DFT results

Within r²SCAN, CaNiAu (space group Imma) is found to have a number of electrons in occupied 3d states per Ni atom of 9.0, an occupied Ni 3d band center relative to the Fermi level of -1.33 eV, a number of electrons in occupied 5d states per Au atom of 9.7 and an occupied Au 5d band center relative to the Fermi level of -5.17 eV.

Within r²SCAN, Sc<sub>4</sub>Ta<sub>2</sub>Ga<sub>3</sub>N<sub>3</sub> (space group C2/c) is found to have a number of electrons in occupied 3d states per Sc atom of 1.7, an occupied Sc 3d band center relative to the Fermi level of -2.68 eV, a number of electrons in occupied 5d states per Ta atom of 3.6, an occupied Ta 5d band center relative to the Fermi level of -3.09 eV, a number of electrons in occupied 4s states per Ga atom of 1.2 and an occupied Ga 4s band center relative to the Fermi level of -6.27 eV.

Within r²SCAN, HoHS (space group P-6m2) is found to have a number of electrons in occupied 5d states per Ho atom of 2.0, a number of electrons in occupied 1s states per H atom of 1.1, a centroid of the occupied H 1s PDOS (E<sub>VBM</sub> = 0) of -3.24 eV, a number of electrons in occupied 3p states per S atom of 4.6 and a centroid of the occupied S 3p PDOS (E<sub>VBM</sub> = 0) of -2.72 eV.

Within r²SCAN, CoRh<sub>9</sub>Pt<sub>2</sub> (space group P4/mmm) is found to have a number of electrons in occupied 3d states per Co atom of 7.5, an occupied Co 3d band center relative to the Fermi level of -3.05 eV, a number of electrons in occupied 4d states per Rh atom of 8.2, an occupied Rh 4d band center relative to the Fermi level of -2.98 eV, a number of electrons in occupied 5d states per Pt atom of 8.8 and an occupied Pt 5d band center relative to the Fermi level of -4.05 eV.

Pt<sub>13</sub>Ag<sub>3</sub> (space group Amm2) was studied in r²SCAN, where its number of electrons in occupied 5d states per Pt atom equals 9.0, its occupied Pt 5d band center relative to the Fermi level equals -3.12 eV, its number of electrons in occupied 4d states per Ag atom equals 9.8 and its occupied Ag 4d band center relative to the Fermi level equals -4.38 eV.

Within r²SCAN, Ti<sub>4</sub>CrSb<sub>2</sub> (space group I4/mcm) is found to have a number of electrons in occupied 5p states per Sb atom of 3.8 and an occupied Sb 5p band center relative to the Fermi level of -2.90 eV.

La<sub>12</sub>Ni<sub>5</sub>Zn (space group Immm) was studied in r²SCAN, where its number of electrons in occupied 5d states per La atom equals 2.3, its occupied La 5d band center relative to the Fermi level equals -1.48 eV, its number of electrons in occupied 4f states per La atom equals 0.2, its occupied La 4f band center relative to the Fermi level equals -1.36 eV, its number of electrons in occupied 3d states per Ni atom equals 8.8 and its occupied Ni 3d band center relative to the Fermi level equals -2.15 eV.

Within r2SCAN+U, La2CdCoO6 (space group R-3) is found to have a number of electrons in occupied 5d states per La atom of 1.2, a centroid of the occupied La 5d PDOS (E<sub>VBM</sub> = 0) of -2.41 eV, a number of electrons in occupied 4f states per La atom of 0.2, a centroid of the occupied La 4f PDOS (E<sub>VBM</sub> = 0) of -1.61 eV, a number of electrons in occupied 4d states per Cd atom of 9.9 and a centroid of the occupied Cd 4d PDOS (E<sub>VBM</sub> = 0) of -6.71 eV.

La<sub>4</sub>Ag<sub>5</sub>Sb<sub>7</sub> (space group I-42m) was studied in r2SCAN+rVV10, where its number of electrons in occupied 5s states per Sb atom equals 1.6, its occupied Sb 5s band center relative to the Fermi level equals -9.24 eV, its number of electrons in occupied 5p states per Sb atom equals 3.6 and its occupied Sb 5p band center relative to the Fermi level equals -2.44 eV.

YAu<sub>4</sub>ZnAl<sub>2</sub> (space group R-3m) was studied in r²SCAN, where its number of electrons in occupied 4d states per Y atom equals 2.1, its occupied Y 4d band center relative to the Fermi level equals -2.58 eV, its number of electrons in occupied 5d states per Au atom equals 9.6, its occupied Au 5d band center relative to the Fermi level equals -5.40 eV, its number of electrons in occupied 3d states per Zn atom equals 10 and its occupied Zn 3d band center relative to the Fermi level equals -8.06 eV.

Within r2SCAN+rVV10, C<sub>14</sub>H<sub>14</sub>ClN<sub>3</sub>O<sub>2</sub> (space group P2<sub>1</sub>) is found to have a number of electrons in occupied 2p states per C atom of 2.8, a centroid of the occupied C 2p PDOS (E<sub>VBM</sub> = 0) of -4.85 eV, a number of electrons in occupied 1s states per H atom of 0.7, a centroid of the occupied H 1s PDOS (E<sub>VBM</sub> = 0) of -5.24 eV, a number of electrons in occupied 2p states per O atom of 4.5 and a centroid of the occupied O 2p PDOS (E<sub>VBM</sub> = 0) of -3.45 eV.

Ca<sub>2</sub>IrSb<sub>2</sub> (space group C2/m) was studied in r2SCAN+rVV10, where its number of electrons in occupied 5d states per Ir atom equals 8.4, its occupied Ir 5d band center relative to the Fermi level equals -2.59 eV, its number of electrons in occupied 5s states per Sb atom equals 1.7, its occupied Sb 5s band center relative to the Fermi level equals -10.03 eV, its number of electrons in occupied 5p states per Sb atom equals 4.0 and its occupied Sb 5p band center relative to the Fermi level equals -3.43 eV.